BaIn₂Bi intermetallic (space group No. 63) | r2SCAN+rVV10 | shear modulus: 17 GPa | Young's modulus: 43 GPa
zinc indium sulfide ZnIn₅S₈ (space group No. 216) | r2SCAN+rVV10 | volume: 22.4 Å³ per atom